{"formula": "2H-MoS2", "sg": "P63/mmc", "case": "C on S's site next to Re on Mo's site, 2H polytype, at the measured lattice, charge +1, atom: Re with 1 C at 2.01 Å and 5 S at 2.39 to 2.40 Å, part of the defect", "xc": "PBEsol ΔSCF on r2SCAN geometries", "remark": "such values missed their lab check, which had only other elements; the frozen core may make Re's shifts too large", "core-level Re 4f binding-energy shift (relative to Re on Mo's site at charge +1) [eV]": -0.18}